Computed values

1.5% biaxially compressed SiO₂/Si(001), interstitial O (charge -1; spin moment 1 μB; 4.1 Å into the amorphous SiO2 from the interface; nearest its centre are O at 0.0 Å, Si at 1.6 Å and Si at 1.6 Å) in a stack by PBEsol on HSE06 geometries (remark: atoms' shifts narrowly missed their lab check; one small model of the interface; includes a wider rearrangement of the stack; atoms move off their sites; a lower structure may be missing) → defect-induced O 1s core-level binding energy shift (initial-state approximation, single atom at 2.7 Å from the defect centre, higher-valued of 2 groups there) -0.26 eV, defect-induced O 1s BE shift in the initial-state approximation (one atom, 2.8 Å from the defect center) -0.01 eV, defect-induced O 1s BE shift in the initial-state approximation (one atom, 3.0 Å from the defect center) -0.80 eV, defect-induced Si 2p BE shift in the initial-state approximation (one atom, 3.2 Å from the defect center) -0.47 eV, defect-induced Si 2p BE shift in the initial-state approximation (one atom, 3.3 Å from the defect center) -0.06 eV, defect-induced Si 2p BE shift in the initial-state approximation (one atom, 3.6 Å from the defect center) -0.04 eV
monoclinic ZrO2(010) between TiN(001) electrodes with 5.5 more O per nm², interstitial B (1.2 Å outside the electrode's outer plane; nearest its centre are B at 0.0 Å, O at 1.4 Å and O at 1.4 Å) in a stack by PBEsol on r2SCAN geometries (remark: atoms' shifts narrowly missed their lab check; one small model of the interface; includes a wider rearrangement of the stack) → defect-induced chemical shift of the oxygen 1s binding energy (initial state, one atom, lower-valued of 2 environments at 1.4 Å from the defect centre) 0.69 eV, defect-induced O 1s core-level binding energy shift (initial-state approximation, single atom at 1.4 Å from the defect centre, higher-valued of 2 groups there) 0.76 eV, defect-induced N 1s BE shift in the initial-state approximation (one atom, 1.4 Å from the defect center) 0.26 eV, defect-induced Ti 2p BE shift in the initial-state approximation (one atom, 2.4 Å from the defect center) -0.78 eV, defect-induced Ti 2p BE shift in the initial-state approximation (one atom, 2.5 Å from the defect center) -0.32 eV, defect-induced chemical shift of the titanium 2p binding energy (initial state, one atom, lower-valued of 2 environments at 2.9 Å from the defect centre) -0.53 eV
(001)Si/HfO₂ structure, O vacancy (charge 0; 6.6 Å into the amorphous HfO2 from the interface; nearest its centre are Hf at 1.6 Å, Hf at 2.0 Å and Hf at 2.4 Å) in a stack by PBEsol on HSE06 geometries (remark: atoms' shifts narrowly missed their lab check; one small model of the interface) → defect-induced O 1s XPS binding energy shift in the initial-state approximation, averaged over 2 atoms located 3.7 Å from the center of the defect 0.06 eV
amorphous SiO2 on amorphous InGaZnO4 (model 2), C on O's site with added F (charge +5; 4.4 Å into the amorphous InGaZnO4 from the interface; nearest its centre are O at 1.6 Å, C at 1.8 Å and F at 1.8 Å) in a stack by PBEsol on HSE06 geometries (remark: atoms' shifts narrowly missed their lab check; one small model of the interface; includes a wider rearrangement of the stack; an unsure alignment; atoms move off their sites) → defect-induced O 1s BE shift in the initial-state approximation (one atom, 1.6 Å from the defect center) 2.21 eV, defect-induced Zn 2p BE shift in the initial-state approximation (one atom, 1.8 Å from the defect center) 0.19 eV, defect-induced O 1s BE shift in the initial-state approximation (one atom, 1.9 Å from the defect center) 0.99 eV, defect-induced Zn 2p BE shift in the initial-state approximation (one atom, 2.4 Å from the defect center) 0.73 eV, defect-induced O 1s BE shift in the initial-state approximation (one atom, 2.4 Å from the defect center) 0.70 eV, defect-induced O 1s BE shift in the initial-state approximation (one atom, 2.5 Å from the defect center) 0.99 eV
orthorhombic-phase Hf₀.₅Zr₀.₅O₂ with TiN(111) top and bottom electrodes and 5.6 O atoms added per nm², O vacancy (3.9 Å into the orthorhombic Hf0.5Zr0.5O2 from the electrode's outer plane that the polarization points towards; nearest its centre are Hf at 1.9 Å, Zr at 2.0 Å and Hf at 2.1 Å) in a stack by PBEsol on r2SCAN geometries (remark: atoms' shifts narrowly missed their lab check; one small model of the interface; the oxide has a head-to-head domain wall) → defect-induced chemical shift of the oxygen 1s binding energy (initial state, one atom, lower-valued of 2 environments at 3.3 Å from the defect centre) -0.09 eV, defect-induced O 1s core-level binding energy shift (initial-state approximation, single atom at 3.3 Å from the defect centre, higher-valued of 2 groups there) 0.04 eV, defect-induced O 1s BE shift in the initial-state approximation (one atom, 3.4 Å from the defect center) -0.02 eV, defect-induced Hf 4f BE shift in the initial-state approximation (one atom, 3.6 Å from the defect center) -0.02 eV, defect-induced O 1s BE shift in the initial-state approximation (one atom, 3.6 Å from the defect center) -0.21 eV
orthorhombic Hf₀.₅Zr₀.₅O₂ sandwiched between W(001) electrodes, O vacancy (4.1 Å into the orthorhombic Hf0.5Zr0.5O2 from the electrode's outer plane that the polarization points towards; nearest its centre are Zr at 2.0 Å, Zr at 2.0 Å and Hf at 2.2 Å) in a stack by PBEsol on r2SCAN geometries (remark: atoms' shifts narrowly missed their lab check; one small model of the interface) → defect-induced chemical shift of the oxygen 1s binding energy (initial state, one atom, lower-valued of 2 environments at 2.8 Å from the defect centre) 0.07 eV, defect-induced O 1s core-level binding energy shift (initial-state approximation, single atom at 2.8 Å from the defect centre, higher-valued of 2 groups there) 0.13 eV, defect-induced Hf 4f BE shift in the initial-state approximation (one atom, 2.9 Å from the defect center) -0.14 eV, defect-induced O 1s BE shift in the initial-state approximation (one atom, 3.2 Å from the defect center) -0.01 eV, defect-induced initial-state O 1s binding-energy shift averaged over 2 atoms 3.3 Å from the defect center (lower-valued of 2 site types at that distance) -0.05 eV, defect-induced O 1s core-level binding energy shift (initial-state approximation, single atom at 3.3 Å from the defect centre, higher-valued of 2 groups there) 0.00 eV
monoclinic-phase HfO₂(010) between two Pt(111) electrodes, C on O's site (1.3 Å outside the electrode's outer plane; nearest its centre are C at 0.0 Å, Pt at 2.0 Å and Pt at 2.0 Å) in a stack by PBEsol on r2SCAN geometries (remark: atoms' shifts narrowly missed their lab check; one small model of the interface; atoms move off their sites) → defect-induced O 1s BE shift in the initial-state approximation (one atom, 3.1 Å from the defect center) 0.04 eV, defect-induced Pt 4f BE shift in the initial-state approximation (one atom, 3.3 Å from the defect center) -0.11 eV, defect-induced Pt 4f BE shift in the initial-state approximation (one atom, 3.4 Å from the defect center) -0.02 eV, defect-induced O 1s BE shift in the initial-state approximation (one atom, 3.4 Å from the defect center) 0.22 eV, defect-induced O 1s BE shift in the initial-state approximation (one atom, 3.5 Å from the defect center) 0.10 eV, defect-induced Hf 4f BE shift in the initial-state approximation (one atom, 3.6 Å from the defect center) 0.25 eV
amorphous Al2O3 on amorphous SiO2, O vacancy with added 2 H (charge +4; 2.0 Å into the amorphous Al2O3 from the interface; nearest its centre are O at 1.2 Å, H at 1.7 Å and Al at 1.8 Å) in a stack by PBEsol on HSE06 geometries (remark: atoms' shifts narrowly missed their lab check; one small model of the interface; includes a wider rearrangement of the stack; an unsure alignment; atoms move off their sites; the passivant doesn't stay bonded at the defect) → defect-induced chemical shift of the oxygen 1s binding energy (initial state, one atom, lower-valued of 2 environments at 3.5 Å from the defect centre) 2.07 eV, defect-induced O 1s core-level binding energy shift (initial-state approximation, single atom at 3.5 Å from the defect centre, higher-valued of 2 groups there) 2.17 eV, defect-induced O 1s BE shift in the initial-state approximation (one atom, 3.6 Å from the defect center) 2.07 eV, defect-induced Al 2p BE shift in the initial-state approximation (one atom, 3.8 Å from the defect center) 2.38 eV, defect-induced O 1s BE shift in the initial-state approximation (one atom, 3.9 Å from the defect center) 2.07 eV, defect-induced Al 2p BE shift in the initial-state approximation (one atom, 4.1 Å from the defect center) 2.18 eV